{"compound": "Sc2RhZn", "space_group": "Fm-3m", "method": "r²SCAN", "E_form [eV per atom]": -0.7}
{"compound": "Ag2Au5Zn5", "space_group": "C2/m", "method": "r²SCAN", "E_form [eV per atom]": -0.2}
{"compound": "HfVCu2Ge4", "space_group": "P4mm", "method": "r²SCAN", "E_form [eV per atom]": -0.2}
{"compound": "Sr2PtCmO6", "space_group": "P21/c", "method": "r²SCAN", "E_form [eV per atom]": -2.4}
{"compound": "C8H7N3S2", "space_group": "P212121", "method": "r²SCAN+rVV10", "E_form [eV per atom]": -0.1}
{"compound": "Pr2Co2Al", "space_group": "C2/c", "method": "r²SCAN", "E_form [eV per atom]": -0.1}
{"compound": "NdRu2Si2", "space_group": "I4/mmm", "method": "r²SCAN", "E_form [eV per atom]": -0.9}
{"compound": "TlMo3Se3", "space_group": "P63/m", "method": "r²SCAN", "E_form [eV per atom]": -0.6}
{"compound": "C6H7Br4NTi", "space_group": "P21/c", "method": "r²SCAN+rVV10", "E_form [eV per atom]": -0.4}
{"compound": "Y4C2Se", "space_group": "R-3m", "method": "r²SCAN+rVV10", "E_form [eV per atom]": -1.0}
{"compound": "K14Cd9Tl21", "space_group": "P-62m", "method": "r²SCAN", "E_form [eV per atom]": -0.2}
{"compound": "SrCoCl4", "space_group": "I41/a", "method": "r²SCAN+U+rVV10", "E_form [eV per atom]": -1.9}